crystal & symmetry & functional & average DOS within approximately ±0.4 eV of the Fermi level [states/eV per atom] & spin polarization near E_F [%] & maximum local spin moment [Bohr magnetons] \\
\hline
Ba2FeO6Ru & Fm-3m & DFT (LDA) & 0.597 & 34.66 & 3.674 \\